Simulation summary

[DFT-r2SCAN] Zn2PdMg8 (C2/m, #12): absorption of a small sphere in water (400 to 700 nm) = 9.0 μm²/μm³, absorption of a small sphere in water (700 to 1350 nm) = 2.7 μm²/μm³
[DFT-r2SCAN] PtTm2 (Pnma, #62): absorption of a small sphere in water (400 to 700 nm) = 21 μm²/μm³, absorption of a small sphere in water (700 to 1350 nm) = 7.8 μm²/μm³
[DFT-r2SCAN] ZrAgIn (P-6m2): absorption of a small sphere in water (400 to 700 nm) = 17 μm²/μm³, absorption of a small sphere in water (700 to 1350 nm) = 4.2 μm²/μm³
[DFT-r2SCAN] RhTi2N (R-3m, #166): absorption of a small sphere in water (400 to 700 nm) = 14 μm²/μm³, absorption of a small sphere in water (700 to 1350 nm) = 4.2 μm²/μm³
[DFT-r2SCAN] Co2ErGe2 (I4/mmm, #139): absorption of a small sphere in water (400 to 700 nm) = 17 μm²/μm³, absorption of a small sphere in water (700 to 1350 nm) = 8.3 μm²/μm³
[DFT-r2SCAN] AlCuSi (F-43m, #216): absorption of a small sphere in water (400 to 700 nm) = 4.5 μm²/μm³, absorption of a small sphere in water (700 to 1350 nm) = 8.2 μm²/μm³
[DFT-r2SCAN] Ni3InAs (Pbcm): absorption of a small sphere in water (400 to 700 nm) = 19 μm²/μm³, absorption of a small sphere in water (700 to 1350 nm) = 5.4 μm²/μm³
[DFT-r2SCAN] In3Y2Ge (Pmm2, #25): absorption of a small sphere in water (400 to 700 nm) = 14 μm²/μm³, absorption of a small sphere in water (700 to 1350 nm) = 4.5 μm²/μm³
[DFT-r2SCAN] ZnMgYLa (F-43m, #216): absorption of a small sphere in water (400 to 700 nm) = 17 μm²/μm³, absorption of a small sphere in water (700 to 1350 nm) = 6.2 μm²/μm³
[DFT-r2SCAN] Zn5Co3 (Cmmm, #65): absorption of a small sphere in water (400 to 700 nm) = 16 μm²/μm³, absorption of a small sphere in water (700 to 1350 nm) = 7.9 μm²/μm³
[DFT-r2SCAN] BaNi2In3 (Cmcm): absorption of a small sphere in water (400 to 700 nm) = 18 μm²/μm³, absorption of a small sphere in water (700 to 1350 nm) = 6.6 μm²/μm³
[r2SCAN+rVV10] Y4PTe3 (I4/mmm, #139): absorption of a small sphere in water (400 to 700 nm) = 14 μm²/μm³, absorption of a small sphere in water (700 to 1350 nm) = 23 μm²/μm³
[DFT-r2SCAN] Sr2MgIr3Sn4 (P-4m2): absorption of a small sphere in water (400 to 700 nm) = 28 μm²/μm³, absorption of a small sphere in water (700 to 1350 nm) = 6.3 μm²/μm³
[DFT-r2SCAN] Mo6InS8 Chevrel phase: absorption of a small sphere in water (400 to 700 nm) = 10 μm²/μm³, absorption of a small sphere in water (700 to 1350 nm) = 3.8 μm²/μm³
[DFT-r2SCAN] TiCrRhGa (F-43m): absorption of a small sphere in water (400 to 700 nm) = 8.6 μm²/μm³, absorption of a small sphere in water (700 to 1350 nm) = 2.5 μm²/μm³
[DFT-r2SCAN] In2Pd8P (Immm, #71): absorption of a small sphere in water (400 to 700 nm) = 21 μm²/μm³, absorption of a small sphere in water (700 to 1350 nm) = 5.1 μm²/μm³
[DFT-r2SCAN] Cu4Ta5Ge4 (I4/m, #87): absorption of a small sphere in water (400 to 700 nm) = 13 μm²/μm³, absorption of a small sphere in water (700 to 1350 nm) = 4.5 μm²/μm³
[DFT-r2SCAN] Y2AgZn3Ga4 (P-4m2): absorption of a small sphere in water (400 to 700 nm) = 14 μm²/μm³, absorption of a small sphere in water (700 to 1350 nm) = 5.1 μm²/μm³
[DFT-r2SCAN] ZrScN (P-6m2, #187): absorption of a small sphere in water (400 to 700 nm) = 19 μm²/μm³, absorption of a small sphere in water (700 to 1350 nm) = 6.4 μm²/μm³
[DFT-r2SCAN] Er2Ni2Pb (Cmmm): absorption of a small sphere in water (400 to 700 nm) = 16 μm²/μm³, absorption of a small sphere in water (700 to 1350 nm) = 6.0 μm²/μm³
[DFT-r2SCAN] Zn3Ag2 (C2/m, #12): absorption of a small sphere in water (400 to 700 nm) = 14 μm²/μm³, absorption of a small sphere in water (700 to 1350 nm) = 2.7 μm²/μm³
[DFT-r2SCAN] Ti2ReB2 (P4/mbm): absorption of a small sphere in water (400 to 700 nm) = 9.5 μm²/μm³, absorption of a small sphere in water (700 to 1350 nm) = 4.8 μm²/μm³
[DFT-r2SCAN] Ni2Mg2Sr (I4/mmm, #139): absorption of a small sphere in water (400 to 700 nm) = 17 μm²/μm³, absorption of a small sphere in water (700 to 1350 nm) = 4.8 μm²/μm³
[DFT-r2SCAN] Co3Mn (I4/mmm, #139): absorption of a small sphere in water (400 to 700 nm) = 16 μm²/μm³, absorption of a small sphere in water (700 to 1350 nm) = 4.6 μm²/μm³
[DFT-r2SCAN] PdNiMo (Imm2, #44): absorption of a small sphere in water (400 to 700 nm) = 7.5 μm²/μm³, absorption of a small sphere in water (700 to 1350 nm) = 3.3 μm²/μm³
[DFT-r2SCAN] epsilon carbide (Fe3C): absorption of a small sphere in water (400 to 700 nm) = 14 μm²/μm³, absorption of a small sphere in water (700 to 1350 nm) = 5.2 μm²/μm³
[DFT-r2SCAN] Zr3Al5 (I4/mmm): absorption of a small sphere in water (400 to 700 nm) = 12 μm²/μm³, absorption of a small sphere in water (700 to 1350 nm) = 4.5 μm²/μm³
[DFT-r2SCAN] PdSrGe2 (R-3m, #166): absorption of a small sphere in water (400 to 700 nm) = 19 μm²/μm³, absorption of a small sphere in water (700 to 1350 nm) = 7.3 μm²/μm³
[DFT-r2SCAN] AlCr3C (Pm-3m, #221): absorption of a small sphere in water (400 to 700 nm) = 12 μm²/μm³, absorption of a small sphere in water (700 to 1350 nm) = 3.1 μm²/μm³
[DFT-r2SCAN] Al4Zn3 (P6/mmm, #191): absorption of a small sphere in water (400 to 700 nm) = 2.9 μm²/μm³, absorption of a small sphere in water (700 to 1350 nm) = 0.80 μm²/μm³
[DFT-r2SCAN] ScSi2 (Cmcm, #63): absorption of a small sphere in water (400 to 700 nm) = 14 μm²/μm³, absorption of a small sphere in water (700 to 1350 nm) = 6.0 μm²/μm³
[DFT-r2SCAN] InCu2Zr2 (P4/mbm, #127): absorption of a small sphere in water (400 to 700 nm) = 14 μm²/μm³, absorption of a small sphere in water (700 to 1350 nm) = 4.7 μm²/μm³